{"compound": "Fe₃Co₄", "space_group": "I4/mmm", "method": "r²SCAN", "incompressibility [GPa]": 203}